Calculated properties

| Compound | Symmetry | Functional | Remark | Result |
|---|---|---|---|---|
| Zr4Sc9KO2 | P-6m2 | DFT-r2SCAN | the magnetic order is undecided | total magnetic moment per atom 0.19 μB per atom |
| TiGe2O6 | Pbcn | DFT-HSE06 | - | formation energy from the elements -2.14 eV per atom |
| TaRuO5 | P2/m | DFT-r2SCAN | - | total magnetic moment per atom 0.00 μB per atom |
| NiLu2Sb2 | I-42d | r²SCAN+rVV10 | - | formation energy from the elements -1.04 eV per atom |
| LiTlBa2Mg4Cr2O24P4 | R3 | DFT-r2SCAN | - | average volume per atom 12.5 Å3/atom |
| InO4N | Pcca | rev-vdW-DF2 | - | average volume per atom 13.1 Å3/atom |
| AsN | P63mc | r²SCAN+rVV10 | - | formation energy from the elements 0.58 eV per atom |
| Ba16LaCu7TaTe7O48 | Cmmm | r²SCAN+U | - | modulus of elasticity in shear 62 GPa; elastic modulus 159 GPa |